First-principles data

PBE gives Nb₇Co₆ (R-3m) (+0.75% (0001) biaxial strain) a density of states N(E) averaged over approximately EF ± 0.4 eV of 1.113 states/eV per atom, an E_strained − E_unstrained of 1.676 meV/atom and a mean in-plane normal stress in the tension-positive convention of 2.650 GPa.
r2SCAN predicts that ordered NiGe₀.₁₂₅Si₀.₈₇₅ (Cm) (-1.6% (001) biaxial strain) has a cell parameter a of 11.03 Å, a cell length b of 6.558 Å, a c-axis length of 5.248 Å, a density of 6.466 g/cc, a ⟨dNN⟩ of 2.267 Å and a minimum first-shell distance around Ge of 2.313 Å.
PBE+rVV10L+U predicts that CdMnTe2 (Cmmm) (+1% biaxial strain in the (100) plane) has a net magnetic moment μ of 0.00 μB/atom.
PBEsol gives ordered In₀.₅Ga₀.₅P (P3m1) (remark: doubtful) a static relative permittivity of 13.4.
PBEsol gives rutile TiO2 (P42/mnm) (-1% uniaxial strain along [100]) a computed minimum direct band gap of 1.847 eV. When unstrained TiO2 (rutile, P42/mnm) is measured, the smallest direct gap is 3.2 eV.
PET-MAD-S 1.6 (machine-learned potential) gives a nanosheet of CdBr₂ (remark: without LO-TO splitting) a top zone-centre optical mode of 171 cm-1.
LDA gives cubic Ag₂O a lowest Γ-point phonon frequency excluding acoustic modes (imaginary reported as negative) of 32.03 cm-1.
SevenNet-l3i5 (machine-learned potential) predicts that Cs₂NaAlCl₆ (Fm-3m) (-3% (001) biaxial strain) has an E_strained − E_unstrained of 6.334 meV/atom and a mean in-plane normal stress in the tension-positive convention of -1.264 GPa.
MS2 predicts that VNbO4 (P-4m2) (on the lattice of ScNbO4) has a net magnetic moment μ of 0.33 μB/atom.
PBE predicts that NaLi₂CuTiSe₄ (P-42m) (at 4 GPa) has a cell volume per atom of 22.5 Å³ per atom.
rev-vdW-DF2 predicts that Au₂AgInSn₄ (P2/m) (at the lattice parameters of Au₂CuInSn₄) has a density of states N(E) averaged over approximately EF ± 0.2 eV of 0.433 states/eV per atom.
revTPSS predicts that Fe₅Co₃ (Im-3m) has a density of states N(E) averaged over approximately EF ± 0.2 eV of 0.322 states/eV per atom, a spin polarization ratio near the Fermi energy of -1.90 % and a largest single-site spin moment (m_max) of 2.735 μ_B.